DFT results

ZrTaC₂ (R-3m, no. 166)
functional: PBE
D(E) averaged from about 0.4 eV below to about 0.4 eV above E_F: 0.282 states/eV per atom